Simulation summary

| compound | symmetry | system | theory | result |
|---|---|---|---|---|
| PbSiC2 | P3m1 | - | PBEsol | volume 13.9 Å³ per atom |
| WMo2 (010) surface | Cmmm | d_slab = 6.7 Å | PBEsol | density of states within about 0.2 eV of the Fermi level 0.864 states/eV per atom |